- amorphous Ga-Zn mixed oxide with a molar Ga-to-Zn ratio of 5:1, O atom (neighbours Ga at 1.85 Å (which has 4 O), Ga at 1.92 Å (4 O), Ga at 1.97 Å (4 O); 1.42 Å from the defect) at an O vacancy (charge +2; the missing O was bonded to 3 Ga; nearest metals Ga at 2.0 Å, Ga at 2.2 Å, Ga at 2.2 Å, Ga at 3.1 Å and Ga at 3.6 Å), 1 eV broadening, energy scale calibrated to ZnO's measured peak: LAK with a full core hole on r²SCAN geometries (remark: such values missed their lab check; a learned potential made the glass) E_onset (O K-edge, σ = 0.25 Mb) 532.81 eV, normalized first moment of the O K-edge XAS spectrum over 528–548 eV 538.77 eV, 1st peak energy in O K-XANES (of 3 peaks) 534.4 eV, position of the 2nd of 3 oxygen K-edge absorption peaks 539.2 eV, photon energy at the 3rd of 3 O K-edge absorption maxima 541.2 eV
- silicon carbide (#216), in compression along [110], other stresses relaxed: r²SCAN lowest vibrational frequency of a small supercell strained 12% in compression (rigid translations removed, imaginary shown as negative) 6.75 THz
- SiI3N(C(CH3)(NCH3))(CH3) adsorbate on the Ni/Si-terminated NiSi (010) facet (Miller indices for b < a < c): detailed balance with unit sticking on r²SCAN+rVV10//rev-vdW-DF2 (remark: the same calculation in rev-vdW-DF2 missed its lab check on binding energies; a lower, chelated state may have been missed) base-10 logarithm of the desorption rate constant in s⁻¹ at 200 °C -2.8, base-10 logarithm of the desorption rate constant in s⁻¹ at 300 °C 1.4, base-10 logarithm of the desorption rate constant in s⁻¹ at 400 °C 4.3
- a shorted capacitor of polar (Pca21) Hf0.5Zr0.5O2 (111) between Ir(111) electrodes, 6 cation planes thick, ordered alloy, fcc Ir strained to fit the film, abrupt single-domain model, polarization counted from cubic fluorite, with 1/2 F added for each outermost cation at its top interface, polarized away from the top interface: RPBE on r²SCAN+rVV10 geometries (remark: not checked against measurements) n-type Schottky barrier shift at the top interface with respect to the stoichiometric case 0.20 eV
- the aqueous conversion of [TiO(C2H4NO2)2(OH)2]²⁻ (distorted octahedral, singlet, ligand bound by 2 amine N and 1 carboxyl O) to [TiO(C2H4NO2)2(OH)2]²⁻ (octahedral, singlet, ligand bound by 1 amine N and 2 carboxyl O), ligand, in any protonation state: glycinate: PBE0-D3(BJ)/SMD//B3LYP-D4 with no outer waters (remark: not checked against measurements) Gibbs energy change under standard-state conditions at 25 °C -2.4 kJ mol⁻¹
- sellaite (magnesium fluoride), substitutional Ir on the Mg site (IrMg): r²SCAN with HSE06 band edges (remark: such peaks were too low in GaN) vertical emission energy for radiative hole capture by the 0 state 3.25 eV
- substitutional Na on the W site in amorphous WSi2, mean over sites: r²SCAN (remark: not checked against measurements; a learned potential made the glass; the glass settled further at some sites; some hops don't start from their lowest state; sites were chosen for an easy hop of the host's atom) energy barrier for hopping into an adjacent W vacancy 1.12 eV
- free-standing (111) slab of cubic (Fm-3m) HfO2 with 5 cation layers, with 1 HF taken up on each face per 44 Å² cell: one-shot HSE06 on r²SCAN+rVV10 orbitals and geometries (remark: not checked against measurements; the film left that phase as it relaxed, and what it became depends on the search; sensitive to the arrangement of H; the k-mesh can miss a band edge) energy from the valence band maximum to the vacuum level (average of both surfaces) 8.41 eV, electron affinity averaged over both surfaces 2.29 eV, calculated band gap (counting any surface states) 6.12 eV
- SiH3N(CH3)2 adsorbed on Ru/Si-terminated CsCl-type RuSi(110) precovered with 6.2 CO per nm², 0.97 nm² cell: r²SCAN+rVV10//rev-vdW-DF2 (remark: the same calculation in rev-vdW-DF2 missed its lab check on clean surfaces; the surface itself rearranges; an adsorbed state may be short-lived; it may split as it lands) ΔΔE_ads vs. clean surface (positive = weaker binding) 0.61 eV
- amorphous In-Ga-Zn oxide (In:Ga:Zn = 1:3:2), Ga atom (with a share of the trapped electrons; neighbours O at 1.85, 2.01 and 2.08 Å; nearest metal Zn at 2.57 Å; 1.59 Å from the defect) at an O vacancy with one H 2.1 Å away (charge -1; as H on metal; the missing O was bonded to 1 In, 1 Ga and 1 Zn; the metals nearest to the vacant site are Zn at 1.5 Å, Ga at 1.6 Å, In at 2.4 Å, Ga at 3.1 Å and Zn at 3.3 Å): HSE06 on r²SCAN geometries (remark: such values missed their lab check; a learned potential made the glass; the structure isn't a minimum in HSE06; metals trap two of the electrons, and in HSE06 such forms are almost never as stable as charge +1) NQCC C_Q for Ga-71 -30.0 MHz, quadrupolar asymmetry 0.59
- fluorinated α-Al2O3(0001) (5.1 terminal + 5.1 bridging F nm⁻²), recoil ejection of AlF from the surface, kick along the outward normal to the group AlF as a whole with ligands that it shared with its neighbours, which has 5 Al-O and 2 F-Al bonds to the surface and whose Al lies 3.24 Å below the highest atom, 1.37 nm² cell at 0 K, one trajectory after a recoil of 33.07 eV, the departing fragment being the kicked atoms with any ligands that hung on them, less any that have broken away: r²SCAN molecular dynamics E_kin,n of the outgoing fragment at 4.61 fs 30.45 eV, E_kin,n of the outgoing fragment at 9.43 fs 26.65 eV, E_kin,n of the outgoing fragment at 13.72 fs 23.51 eV, E_kin,n of the outgoing fragment at 19.09 fs 20.14 eV, E_kin,n of the outgoing fragment at 24.79 fs 17.70 eV, E_kin,n of the outgoing fragment at 31.21 fs 15.16 eV
- wurtzite gallium(III) nitride, vacancy-In pair (VN–InGa), charge 0, spin 1/2, about Cs symmetry, nucleus: N with 4 Ga at 1.94 to 1.95 Å, 5.05 Å from the atom with the most spin, mean of 2 alike: r²SCAN on HSE06 geometries (remark: in a test radical the isotropic part was over 25% off the all-electron value) isotropic part of the nitrogen-14 hyperfine tensor 22.4 MHz, nitrogen-14 anisotropic hyperfine parameter (A∥ − a)/2 1.96 MHz